With transition-state theory on optB88-vdW//r2SCAN+rVV10, we obtain for the reaction Ru(tmm)(CO)3 → Ru(tmm)(CO)2* + CO* (Ru(tmm)(CO)3 = tricarbonyl(trimethylenemethane)ruthenium) at a full inhibitor layer of trimethoxy(propyl)silane (bound by Si(nPr)(OMe)3 → SiC6H15O3* + ½ H2; 1.8 per nm²) on clean Pt(111) surface (surface cell area 1.67 nm², p = 10 Pa) (remark: not checked against measurements; from a constrained structure, not a true saddle; the inhibitors move aside, over an unknown barrier; the top may be a constrained point on the way into the layer; with estimated vibrations) a log10(k/s⁻¹) from the adsorbed state at 250 °C of 10.5 and a log10 of the reverse rate constant in s⁻¹ at 250 °C of 11.6.
Calculations on the reaction HfCl4 → HfCl3* + Cl* at a full inhibitor layer of 1,2-ethanedithiol (bound by ethanedithiol → C2H5S2* + ½ H2; 6.1 per nm²), less one molecule per cell, on clean Cu(111) surface (surface cell area 1.48 nm², p = 10 Pa) with transition-state theory on rev-vdW-DF2//r2SCAN+rVV10 (remark: not checked against measurements; a surface atom is drawn up, over an unknown barrier; an unconfirmed saddle; the reference layer relaxed to a lower form; with estimated vibrations) yield a log10(k/s⁻¹) from the adsorbed state at 250 °C of -5.5.
Calculations on the reaction [C6H5N]H* + Hf(NMe2)4 → [C6H5N]Hf(NMe2)3* + HNMe2 (Hf(NMe2)4 = tetrakis(dimethylamido)hafnium) at a full inhibitor layer of aniline (bound by aniline → C6H6N* + H*; 1.4 per nm²) on dried amorphous SiO$_2$ surface exposing strained Si sites (free OH density 1.4 nm⁻²) (surface cell area 1.45 nm², p = 10 Pa) with transition-state theory on HSE06-D3(BJ)//r2SCAN+rVV10 (remark: not checked against measurements; a higher saddle may lie on the way; an unconfirmed saddle; one patch of a glass that a learned potential made; the slab has a lower form; with estimated vibrations) yield a log10(k/s⁻¹) from the adsorbed state at 250 °C of -1.2.
With transition-state theory on rev-vdW-DF2//r2SCAN+rVV10, we obtain for the reaction O-[C6H11]* + Ru(EtCp)2 → O-Ru(EtCp)* + [C6H11]EtCp (Ru(EtCp)2 = bis(ethylcyclopentadienyl)ruthenium) at a full inhibitor layer of 3-hexyne (bound by hexyne + H* → C6H11*; 2.7 per nm²), less one molecule per cell, on amorphous MoO$_3$ with 4.1 OH/nm² (model of the native oxide on Mo) (surface cell area 1.46 nm², p = 10 Pa) (remark: not checked against measurements; one patch of a glass that a learned potential made; with estimated vibrations) a log10(k/s⁻¹) from the adsorbed state at 250 °C of -21.4.
With transition-state theory on optB88-vdW//r2SCAN+rVV10, we obtain for the reaction SiMe2Cl2 → SiMe2Cl* + Cl* (with one of the surface's OH pulled off it and onto the Si in the product's settled form, so that the unit has no bond to the surface; SiMe2Cl2 = dichlorodimethylsilane) on amorphous Al2O3 with 7.2 OH per nm² (1.11 nm² cell, gas at 10 Pa) (remark: r2SCAN+rVV10 missed its lab check on sticking probabilities; a lower path may exist; one patch of a glass that a learned potential made; the slab has a lower form; with estimated vibrations) a log10(k/s⁻¹) from the adsorbed state at 250 °C of 1.2.
With transition-state theory on rev-vdW-DF2//r2SCAN+rVV10, we obtain for the reaction [C4H9S]* + SiH(NMe2)3 → NMe2* + [C4H9S]SiH(NMe2)2 (SiH(NMe2)3 = tris(dimethylamino)silane) at a full inhibitor layer of butanethiol (bound by BuSH → C4H9S* + ½ H2; 5.7 per nm²) on clean Ru(0001) surface (surface cell area 1.57 nm², p = 10 Pa) (remark: not checked against measurements; from a constrained structure, not a true saddle; with estimated vibrations) a log10(k/s⁻¹) from the adsorbed state at 250 °C of -52.9.
With transition-state theory on HSE06-D3(BJ)//r2SCAN+rVV10, we obtain for the reaction MoOCl4 → MoOCl3* + Cl* (opening one of the surface's Si-Si bonds) on Si(100)-(2×1), with one H on each dimer atom (1.18 nm² cell, gas at 10 Pa) (remark: r2SCAN+rVV10 missed its lab check on sticking probabilities; a higher saddle may lie on the way; a spin crossing wasn't calculated; an electron probably moves on adsorption; an unconfirmed saddle; from a constrained structure, not a true saddle; its electronic state is in doubt; the path was followed in a higher electronic state) a log10(k/s⁻¹) from the adsorbed state at 250 °C of 6.3.
Calculations on the reaction Hf(NMe2)4 → HfC8H24N4(H)* (in which the surface's O-H bond parts, with what it took from the surface in brackets; Hf(NMe2)4 = tetrakis(dimethylamido)hafnium) at a full inhibitor layer of butanoic acid (bound by nPrCOOH + OH* → C4H7O2* + H2O; 5.0 per nm²), less one molecule per cell, on amorphous HfO$_2$ with 6.7×10¹⁴ OH/cm² (surface cell area 1.19 nm², p = 10 Pa) with transition-state theory on ωB97M-V//r2SCAN+rVV10 (remark: not checked against measurements; one patch of a glass that a learned potential made; with estimated vibrations) yield a log10(k/s⁻¹) from the adsorbed state at 250 °C of -0.3.
Calculations on the reaction [C4H9S]* + Ta(NtBu)(NMe2)3 → NMe2* + [C4H9S]Ta(NtBu)(NMe2)2 (Ta(NtBu)(NMe2)3 = (tert-butylimido)tris(dimethylamido)tantalum) at a full inhibitor layer of butanethiol (bound by BuSH → C4H9S* + ½ H2; 5.9 per nm²), less one molecule per cell, on clean Mo(110) surface (surface cell area 1.54 nm², p = 10 Pa) with transition-state theory on rev-vdW-DF2//r2SCAN+rVV10 (remark: not checked against measurements; a structure isn't fully relaxed; a surface atom is drawn up, over an unknown barrier; from a constrained structure, not a true saddle; its electronic state is in doubt; with estimated vibrations) yield a log10(k/s⁻¹) from the adsorbed state at 250 °C of -54.6.
Calculations on the reaction [C5H7N2]* + Ru(tmm)(CO)3 → [C5H7N2]Ru(tmm)(CO)2* + CO (Ru(tmm)(CO)3 = tricarbonyl(trimethylenemethane)ruthenium) at a full inhibitor layer of 1,3-dimethylimidazol-2-ylidene (bound by IMe → C5H7N2* + ½ H2; 3.4 per nm²) on clean (100) surface of TiN (surface cell area 1.78 nm², p = 10 Pa) with transition-state theory on rev-vdW-DF2//r2SCAN+rVV10 (remark: not checked against measurements; from a constrained structure, not a true saddle; its electronic state is in doubt; with estimated vibrations) yield a log10(k/s⁻¹) from the adsorbed state at 250 °C of -27.9.
With transition-state theory on optB88-vdW//r2SCAN+rVV10, we obtain for the reaction Hf(NMe2)4 → Hf(NMe2)3* + NMe2* (Hf(NMe2)4 = tetrakis(dimethylamido)hafnium) at a full inhibitor layer of butanethiol (bound by BuSH → C4H9S* + ½ H2; 6.1 per nm²), less one molecule per cell, on clean W(110) surface (surface cell area 1.48 nm², p = 10 Pa) (remark: not checked against measurements; from a constrained structure, not a true saddle; the reference layer relaxed to a lower form; with estimated vibrations) a log10(k/s⁻¹) from the adsorbed state at 250 °C of -43.4.
With transition-state theory on optB88-vdW//r2SCAN+rVV10, we obtain for the reaction O-[C3H9Si]* + Hf(NMe2)4 → O-Hf(NMe2)3* + [C3H9Si]NMe2 (Hf(NMe2)4 = tetrakis(dimethylamido)hafnium) at a full inhibitor layer of (dimethylamino)trimethylsilane (bound by SiMe3(NMe2) + H* → SiC3H9* + C2H7N; 2.8 per nm²), less one molecule per cell, on wurtzite-structure (B4) CoO(0001) with 5.7 bridging OH per nm², standing in for the native oxide of cobalt (surface cell area 1.40 nm², p = 10 Pa) (remark: not checked against measurements; this method nearly closes the oxide's gap; with estimated vibrations) a log10(k/s⁻¹) from the adsorbed state at 250 °C of 5.2.
With transition-state theory on rev-vdW-DF2//r2SCAN+rVV10, we obtain for the reaction HfCp(OMe)3 → Hf(OMe)3* + C5H5* (HfCp(OMe)3 = (cyclopentadienyl)trimethoxohafnium) on disordered RuO$_2$ on Ru(0001) with an OH density of 3.8 nm⁻² (ruthenium native-oxide model) (surface cell area 1.57 nm², p = 10 Pa) (remark: this method missed its lab check on sticking probabilities; a lower path may exist; includes a change of the surface's moments; includes a rearrangement of the surface; its electronic state is in doubt; one patch of a glass that a learned potential made; with estimated vibrations) a log10(k/s⁻¹) from the adsorbed state at 250 °C of -2.1.
With transition-state theory on ωB97M-V//r2SCAN+rVV10, we obtain for the reaction Ru(C6H6)(chd·H)* + H2 → RuH(C6H6)* + chd·H2 on amorphous WO3 with 4.1 OH per nm² (a model of tungsten's native oxide), carrying the product of O-H* + Ru(C6H6)(chd) → O-Ru(C6H6)(chd·H)* (surface cell area 1.46 nm², p = 10 Pa) (remark: not checked against measurements; a lower path may exist; one patch of a glass that a learned potential made; with estimated vibrations) a log10(k/s⁻¹) from the adsorbed state at 250 °C of 6.5.
Calculations on the reaction Ru(chd)(CO)2* + H2 → Ru(chd)(CO)(H2)* + CO on amorphous Ta$_2$O$_5$ with an OH density of 4.7 nm⁻², functionalized through Ru(chd)(CO)$_3$ → Ru(chd)(CO)$_2$* + CO, chd = cyclohexadiene (surface cell area 1.27 nm², p = 10 Pa) with transition-state theory on rev-vdW-DF2//r2SCAN+rVV10 (remark: not checked against measurements; one patch of a glass that a learned potential made; the ligand could probably leave far faster unaided; the precursor's own reaction is doubtful; the slab has a lower form; with estimated vibrations) yield a log10(k/s⁻¹) from the adsorbed state at 250 °C of -5.2.
With transition-state theory on rev-vdW-DF2//r2SCAN+rVV10, we obtain for the reaction HfCp2Cl2 → Hf(C5H5)2Cl* + Cl* (HfCp2Cl2 = dichlorobis(cyclopentadienyl)hafnium) on bare Co(0001) (0.84 nm² cell, gas at 10 Pa) (remark: this method missed its lab check on sticking probabilities; a higher saddle may lie on the way; crowded by its periodic images; the adsorbed molecule has a nearly broken bond) a log10(k/s⁻¹) from the adsorbed state at 250 °C of 10.8.
With transition-state theory on HSE06-D3(BJ)//r2SCAN+rVV10, we obtain for the reaction O-H* + MoCl5 → O-MoCl4* + HCl at a full inhibitor layer of butanethiol (bound by BuSH + OH* → C4H9S* + H2O; 5.8 per nm²) on hydroxylated hexagonal La$_2$O$_3$(0001) (10.0 OH/nm²) (surface cell area 1.20 nm², p = 10 Pa) (remark: not checked against measurements; from a constrained structure, not a true saddle; its electronic state is in doubt; the slab has a lower form; the surface has many forms, and lower ones may exist; with estimated vibrations) a log10(k/s⁻¹) from the adsorbed state at 400 °C of -19.4.
With transition-state theory on rev-vdW-DF2//r2SCAN+rVV10, we obtain for the reaction MoO2Cl2 → MoO2Cl2* (in which the surface's Ge-Ge bond parts) on H-terminated Ge(100)-(2×1), one H per surface dimer atom (surface cell area 1.28 nm², p = 10 Pa) (remark: this method missed its lab check on sticking probabilities; its electronic state is in doubt; with estimated vibrations) a log10(k/s⁻¹) from the adsorbed state at 250 °C of 0.1.
Calculations on the reaction Zr(NMe2)4 → Zr(NMe2)4* (between the inhibitors; Zr(NMe2)4 = tetrakis(dimethylamido)zirconium) at a full inhibitor layer of butanethiol (bound by BuSH + OH* → C4H9S* + H2O; 3.0 per nm²), less one molecule per cell, on hydroxylated monoclinic ZrO$_2$($\bar{1}$11) facet bearing 4.5 bridging OH groups per square nanometer (surface cell area 1.33 nm², p = 10 Pa) with transition-state theory on optB88-vdW//r2SCAN+rVV10 (remark: not checked against measurements; a lower path may exist; from a constrained structure, not a true saddle; the top may be a constrained point on the way into the layer; with estimated vibrations) yield a log10(k/s⁻¹) from the adsorbed state at 250 °C of 7.0.
With transition-state theory on rev-vdW-DF2//r2SCAN+rVV10, we obtain for the reaction N-H* + Ru(dmbd)(CO)3 → N-Ru(CO)3(dmbd·H)* (Ru(dmbd)(CO)3 = tricarbonyl(2,3-dimethylbutadiene)ruthenium) on amorphous Si$_2$N$_2$O surface model with NH$_2$, OH and NH groups at respective areal densities of 1.7, 3.4 and 3.4 nm⁻² (surface cell area 1.18 nm², p = 10 Pa) (remark: this method missed its lab check on sticking probabilities; a lower path may exist; its edge-sharing tetrahedra may be unusually reactive; one patch of a glass that a learned potential made; the slab has a lower form; with estimated vibrations) a log10(k/s⁻¹) from the adsorbed state at 250 °C of -4.3.
With transition-state theory on rev-vdW-DF2//r2SCAN+rVV10, we obtain for the reaction Ru(EtCp)* + H2 → RuH(EtCp)* + H* (with that H on an atom that held the fragment) on Cu2O(100) with 5.6 bridging OH per nm² (a model of copper's native oxide), carrying the product of O-H* + Ru(EtCp)(NC4H4) → O-Ru(EtCp)* + pyrrole (surface cell area 1.43 nm², p = 10 Pa) (remark: not checked against measurements; a lower path may exist; the precursor's own reaction is doubtful; with estimated vibrations) a log10(k/s⁻¹) from the adsorbed state at 250 °C of 1.8.